DFT results

* amorphous SiO2 with 4.1 OH per nm², trichloro(cyclopentadienyl)hafnium adsorbed on a full inhibitor layer of acetic acid (bound by AcOH + OH* → C2H3O2* + H2O; 3.4 per nm²), less one molecule per cell,, 1.45 nm² cell: transition-state theory on HSE06-D3(BJ)//r2SCAN+rVV10 (remark: not checked against measurements; one patch of a glass that a learned potential made; the slab has a lower form; with estimated vibrations) Arrhenius parameter Ea of molecular desorption at 250 °C 0.92 eV, log10 of the rate coefficient for molecular desorption in s⁻¹ at 150 °C 6.8, log10 of the rate coefficient for molecular desorption in s⁻¹ at 250 °C 9.0, log10 of the rate coefficient for molecular desorption in s⁻¹ at 350 °C 10.4